Calculated properties

DFT-PBEsol gives Au substituting for Pd in LaRhPdGa2 in I-4m2 (1 in 5) an average DOS within approximately ±0.4 eV of the Fermi level of 0.620 states/eV per atom.